DFT results

According to r2SCAN, Sb-doped Si (Fd-3m, 3.12 at.% substitutional Sb, 1.5×10²¹ cm⁻³) (neutral dopants in a periodic supercell, undoped r2SCAN lattice parameters, without SOC) (remark: not checked against measurements) has a ΔE_VBM (doped minus undoped, host cores aligned) of -0.080 eV, a spectral weight retained by the valence band edge of 99 %, a Sb contribution to the valence band maximum of 6.4 %, an energy shift of the bottom of the conduction band on doping, with the cores of the host atoms lined up of -0.113 eV, a fraction of spectral weight preserved at the conduction band edge of 96 % and a percentage contribution of antimony to the conduction band minimum (CBM) of 9.0 %.
At the ωB97M-V/SMD//B3LYP-D4 level, the first transition state in the aqueous cleavage of the Ge-Si bond of GeH(OH)2-SiH3 (a cluster model of SiGe) by OH⁻ (3 further explicit waters, etchant at 1 mol/L, associative path; at this point: Ge-O forms and H transfer) shows a WBI(Ge–Si_leaving) of 0.94, an IAO partial charge of the central Ge of 1.00 e, a partial charge on the leaving silicon from intrinsic atomic orbital analysis of 0.41 e and a Wiberg index for the partially formed Ge-O bond of 0.06.
At the PBE0-D3(BJ) level, the gas-phase reaction ZnH(NH2) → Zn + NH3 (remark: not checked against measurements) shows a one-step enthalpic barrier at 298 K of 261.8 kJ/mol and a molar entropy of activation for one step at 298 K and 1 bar of 4 J/(mol K).
According to r2SCAN, a Zn atom (bonded to 4 O at 1.90 to 2.06 Å) in amorphous mixed oxide of indium, gallium and zinc in the atomic proportions 3:1:2 (quenched structure 4, no defects) (remark: such values missed their lab check; a learned potential made the glass) has an electric quadrupole interaction constant C_Q(⁶⁷Zn) of 33.8 MHz and an electric field gradient asymmetry parameter of 0.50.
According to r2SCAN ΔSCF, a random atom in low-density amorphous InGaZnO₄ (5.53 g/cm³) (without defects) (remark: not checked against measurements; a learned potential made the glass) has an avg. ΔBE(Ga 2p) (16 sites, vs. mean Ga BE of the defect-free film) of 0.01 eV, a Ga 2p core-level binding energy shift relative to the Ga average in the defect-free film (minimum over 16 sites) of -0.70 eV, a Ga 2p core-level shift (CLS) from the mean Ga 2p BE of the defect-free film, maximum across 16 sites of 0.50 eV, a Ga 2p ΔBE spread (1σ over 16 sites) of 0.30 eV, a Ga 2p XPS binding-energy shift from the element's average in the defect-free film (mean over the 13 sites 4-fold coordinated by O) of 0.01 eV and a Ga 2p XPS binding-energy shift from the element's average in the defect-free film (mean over the 3 sites 5-fold coordinated by O) of 0.02 eV.
At the transition-state theory on r2SCAN-D4//PBE0-D3(BJ) level, the gas-phase reaction SiMe2(OMe)2 + HF → SiMe2F(OMe) + MeOH (remark: not checked against measurements; the barrier from the reactants' complex may be much higher) shows a log10 k_eff (s⁻¹) per molecule at 100 Pa co-reactant pressure and 200 °C of -2.9, a log10 k_eff (s⁻¹) per molecule at 100 Pa co-reactant pressure and 300 °C of -2.0 and a log10 k_eff (s⁻¹) per molecule at 100 Pa co-reactant pressure and 400 °C of -1.3.
According to r2SCAN, an O atom (bonded to 1 In and 2 Ga; 2.20 Å from the defect) at an O vacancy holding one H (charge +1; as H on metal; the missing O was bonded to 1 In, 2 Ga and 1 Zn; nearest metals Ga at 2.0 Å, Ga at 2.2 Å, Zn at 2.2 Å, In at 2.6 Å and Ga at 2.9 Å) in amorphous mixed oxide of indium, gallium and zinc in the atomic proportions 2:3:1 (remark: such values missed their lab check; a learned potential made the glass; includes a lasting rearrangement of the glass) has a ¹⁷O C_Q of 6.13 MHz and an electric field gradient asymmetry parameter of 0.14.
At the ωB97X-D3(BJ) level, the gas-phase silylation MoO2I2 + SiH4 → MoO2(SiH3)I + HI shows an internuclear separation of the reacting Mo–I bond in the first reactant of 2.57 Å, a Mayer bond order of the first reactant's reacting molybdenum–iodine bond of 1.12, a Hirshfeld stockholder charge of the first reactant's molybdenum atom of 0.75 e, an internuclear distance of the reacting H–Si bond in the second reactant of 1.48 Å and a Mayer bond order of the reacting H-Si bond in the second reactant of 0.96.
According to RPBE-D3//r2SCAN+rVV10, EtSH adsorbed on 4H-SiC(0001), with one OH on each top Si atom (non-dissociative adsorption, θ = 1.02 nm⁻²) (remark: not checked against measurements; an idealized termination) has an adsorbate binding energy Eb (more negative = stronger binding) of -0.35 eV.
According to r2SCAN, the P6₃mc phase of ZnO with 2.08% of its zinc atoms replaced by indium (8.8×10²⁰ cm⁻³) (neutral dopants on a regular lattice, r2SCAN cell of the dopant-free crystal) (remark: the same calculation in HSE06 missed its lab check) has a SOC-induced change in the optical effective mass (undoped host, rigid-band approximation, same electron concentration) of 0.0 %.
According to r2SCAN, a nickel substitutional on zirconium (Ni_Zr) in zirconium(IV) oxide [#137] (remark: this charge state isn't settled) has a Bader charge on Ni for defect charge state q = -4 of 0.35 e.
At the r2SCAN level, an interstitial H atom at the TiN(111)/Al₃Sc(111) coincidence interface with Ti termination on the TiN side (ground-state solute site, one solute per 0.87 nm² of interface, lattice-matched at 1:4 surface cells with a 0° twist, TiN strained by -3.4% and -3.4%) (remark: an idealized interface, with no sites tried inside the TiN) shows a shortest H–Ti interatomic distance involving the solute of 1.85 Å, a shortest H–Sc interatomic distance involving the solute of 1.86 Å, a shortest H–N interatomic distance involving the solute of 2.54 Å, a Q_Bader(H solute) of -0.77 e and a Voronoi volume VV of solute H of 9.6 Å^3.
At the RPBE level, a single Mo adatom on Co(0001) with W in a quarter of its top layer (remark: not checked against measurements; the added element's arrangement is assumed) shows an Ea for hopping along the fast-diffusion direction of 0.553 eV.
According to r2SCAN+rVV10, a cobalt adatom on tantalum (110) (remark: functionals disagree on its spin) has an adatom–Ta bond length (shortest) at the lowest-barrier diffusion transition state of 2.41 Å, a height above the topmost atom of the clean surface at the saddle point of the lowest-barrier hop of 1.86 Å, a Bader charge at the saddle point for the most favorable hop of -0.45 e and an absolute Hirshfeld spin moment of the adatom at the saddle point of the easiest hop of 1.86 μB.
According to r2SCAN, an O atom (bonded to 4 Ga; to 3 Ga without the defect; 3.51 Å from the defect) at interstitial H (charge -1; as H on metal; nearest metals Ga at 1.6 Å, Ga at 2.3 Å, Ga at 2.6 Å, Ga at 2.7 Å and Ga at 3.1 Å) in amorphous Ga₂O₃ (remark: such values missed their lab check; a learned potential made the glass; usually not the lowest form at this charge; includes a lasting rearrangement of the glass; the sign means little, as η is near 1) has a ¹⁷O C_Q of -3.19 MHz and an electric field gradient asymmetry parameter of 0.95.
According to r2SCAN, the (112)[1-10] symmetric tilt grain boundary in θ-CuAl2 (remark: not checked against measurements; a lower structure may exist) has a separation work of 2.27 J m-2.
At the LC-ωPBE-D3(BJ)/SMD//B3LYP-D4 level, the aqueous reaction Si(OSiH₃)₂(CH₃)-OSiH₃ + H2O (Si–O cleavage, low-k organosilicate cluster model) (associative mechanism, in pure water, 3 extra water molecules treated explicitly) (remark: this method missed its lab check; the change with temperature is unreliable) shows a log10(k_Eyring/s⁻¹) per bond at 80 °C in pure water of -5.4 and a log10(k_Eyring/s⁻¹) per bond at 160 °C in pure water of -3.9.
According to a collision-limit estimate on r2SCAN-D4//PBE0-D3(BJ), the gas-phase reaction ScCp2(NMe2) → ScCp2 + NMe2 (remark: not checked against measurements) has a log10 of an upper bound on the high-pressure rate constant in s⁻¹ at 200 °C of -12.3, a log10 of an upper bound on the high-pressure rate constant in s⁻¹ at 300 °C of -6.6 and a log10 of an upper bound on the high-pressure rate constant in s⁻¹ at 400 °C of -2.7.
According to TASK on r2SCAN geometries, InGaZnO4 (R3m) with Hf on 11.1% of the In sites (1.4×10²¹ cm⁻³) (crystal with Ga and Zn in separate layers, periodic array of neutral dopants, at the undoped r2SCAN lattice, site symmetry m, no spin-orbit coupling) (remark: the same calculation in HSE06 missed its lab check; another form is close in energy, and other methods may prefer it) has a computed doping-induced band gap change between the host-like band edges of -0.001 eV.
At the r2SCAN ΔSCF on r2SCAN+rVV10 geometries level, a C atom (in C6H16HfN2; bonded to 3 H and N; one of 2 alike) of the adsorbed product of the step O-H* + O-Hf(NEtMe)3* → (O)2Hf(NEtMe)2* + HNEtMe (earlier: Hf(NEtMe)4 binds at O-H and loses NEtMe as HNEtMe) on hydroxylated monoclinic HfO₂(001) surface (7.6 bridging OH/nm²) (at a coverage of 0.95/nm²) (remark: its lab check passed, but had no case like this; the product may have lower forms) shows a C 1s core ionization energy (relative to the vacuum level of the surface with no adsorbate, calibrated using one experimental peak) of 290.43 eV.
According to transition-state theory on r2SCAN+rVV10, tetrakis(dimethylamido)titanium adsorbed on a full inhibitor layer of acetic acid (bound by AcOH → C2H3O2* + ½ H2; 7.6 per nm²), less one molecule per cell, on bare Ru(0001) (1.57 nm² cell, gas at 10 Pa) (remark: not checked against measurements; with estimated vibrations) has a lg θeq for molecular adsorption at 250 °C, with no reactions considered of -10.1.
According to r2SCAN molecular dynamics, one impact of a neutral 5 eV Cl atom on bare (110) face of Mo (at normal incidence, aiming point 0.1 Å from the highest Mo atom, line of incidence 0.10 Å from surface Mo and 1.47 Å from Mo at a depth of 2.1 Å, substrate at 0 K, depths relative to the highest substrate atom, positive into the substrate) (remark: one trajectory, not a mean) has an instantaneous slab kinetic energy (t = 1.3 fs) of 0.00 eV, an instantaneous slab kinetic energy (t = 11.2 fs) of 0.01 eV, an instantaneous slab kinetic energy (t = 20.5 fs) of 0.04 eV, an instantaneous slab kinetic energy (t = 31.4 fs) of 0.87 eV, an instantaneous slab kinetic energy (t = 37.1 fs) of 3.75 eV and an instantaneous slab kinetic energy (t = 53.1 fs) of 3.53 eV.
At the HSE06 ΔSCF on r2SCAN+rVV10 geometries level, a Hf atom (in C6H19AlHfN3O2; bonded to O and 3 N) of the adsorbed product of the step Al-O-H* + Hf(NMe2)4 → Al-O-Hf(NMe2)3* + HNMe2 (earlier: AlMe3 monomer binds at O-H and loses Me as CH4, then H2O replaces the grafted group's Me with OH, releasing CH4 (twice)) on α-cristobalite SiO2(101) with 4.9 single silanols per nm² (coverage 0.61 per nm²) (remark: not checked against measurements; the product may have lower forms; less sure for a transition metal in a compound) shows a Hf 4f7/2 BE shift vs. Hf coordinated by 4 N in a free TDMAH molecule of 0.63 eV.
At the LAK on r2SCAN geometries level, an In atom (neighbours O at 2.08, 2.12, 2.22 and 2.33 Å; nearest metal Zn at 3.25 Å; 2.24 Å from the defect) with the most spin in its sphere at an O vacancy (charge +1; the missing O was bonded to 4 In; nearest metals In at 2.2 Å, In at 2.2 Å, In at 2.3 Å, In at 2.3 Å and Ga at 3.8 Å) in amorphous mixed oxide of indium, gallium and zinc in the atomic proportions 3:1:1 (remark: a learned potential made the glass; it may ionize in a larger cell; this form is never the stable one in HSE06) shows a s-like net spin within the atom's PAW radius of 0.137 electrons, a np↑ − np↓ within the atomic PAW sphere of 0.100 electrons and an atomic d spin population ρd within the PAW radius of -0.002 electrons.
At the r2SCAN+rVV10//rev-vdW-DF2 level, the reaction Ti(N(CH3)2)4* + H* → Ti(N(CH3)2)3* + HN(CH3)2* on Al-terminated Al3Ti(110) (remark: this method puts whole depositions too far uphill) shows a reaction energy relative to isolated adsorbed species, without coadsorbate interactions of -1.32 eV.
According to r2SCAN+rVV10//rev-vdW-DF2, SiH₂CH₃ on the Si-terminated IrSi(011) surface (axes b < a < c) (remark: the same calculation in rev-vdW-DF2 missed its lab check) has a formation energy referenced to gas-phase CH₄, SiH₄ and H₂ of -1.58 eV.
At the rev-vdW-DF2 level, subsurface interstitial O under the Si-terminated C54-TiSi2(111) surface (axes a < b < c, the most weakly bound atom of an adsorbed layer of 4.4 O atoms/nm² (3 per cell), with the others left on the surface, most stable site 2.15 to 4.3 Å deep) (remark: the clean surface is partly reconstructed) shows an O vibrational frequency (lowest of three modes, frozen lattice) of 330 cm^-1, a middle of three vibrational eigenfrequencies with only the O atom free to move of 398 cm^-1 and a highest of the three vibrational frequencies of O (host atoms fixed) of 569 cm^-1.
At the r2SCAN+rVV10 on r2SCAN geometries level, one impact of a neutral 5 eV Cl atom on clean Si(100) (p(2×2), buckled dimers) (normal incidence, aimed 0.1 Å from the topmost Si atom, impact parameters 0.10 Å to top-layer Si and 1.82 Å to Si lying 1.4 Å below the top, slab temperature 0 K) (remark: not checked against measurements; one trajectory, not a mean) shows a lasting energy change (of the relaxed slab holding the Cl and whatever left it, at rest, over the untouched slab and the free projectile) of -4.07 eV.
At the harmonic transition-state theory on RPBE//rev-vdW-DF2 level, Ta(NH₂)Br₂(a) + H(a) → Ta(NH₂)Br(a) + HBr(a) on an ε-TaN(101̄1) slab terminated by N atoms (remark: no saddle, and the path may rise further) shows a log10 of the forward rate coefficient in s⁻¹ per surface site at 200 °C, for unit coverages of the reactants of -18.7, a log10 of the forward rate coefficient in s⁻¹ per surface site at 300 °C, for unit coverages of the reactants of -13.0, a log10 of the forward rate coefficient in s⁻¹ per surface site at 400 °C, for unit coverages of the reactants of -9.0 and a log10 of the reverse rate coefficient in s⁻¹ per surface site at 300 °C, for unit coverages of the reacting species of 3.4.
At the r2SCAN+rVV10 level, a free-standing (100) film of 6 cation layers cut from polar orthorhombic (Pca21) Hf0.5Zr0.5O2 (polar axis c, Hf and Zr in alternate planes, at -1.5% biaxial strain, bare) (remark: not checked against measurements; the k-mesh can miss a band edge) shows an ionization energy at the positive polar face of 7.54 eV, a VBM depth below the vacuum level of the negative polar face of 7.73 eV, a depth of the conduction band minimum below the vacuum level of the positive polar face of 3.56 eV, an electron affinity (negative polarization face) of 3.75 eV and a computed electronic band gap (counting any surface states) of 3.98 eV.
At the r2SCAN level, the asymmetric 33.6° grain boundary (-2 -13 5)/(-3 -3 2) (Σ33) in fcc Ag (remark: not checked against measurements; sensitive to the k-points) shows a grain boundary energy (γgb) of 0.6 J m-2.
At the HSE06 on r2SCAN+rVV10 geometries level, Sc-doped wurtzite GaN with Sc on 50% of cation sites ((0001) film with εxx = εyy = -1% in the film plane, one Ga₂₄Sc₂₄N₄₈ SQS supercell, all dipoles reversed together via the layered hexagonal structure) shows a computed electronic band gap (at the transition state) of 2.60 eV.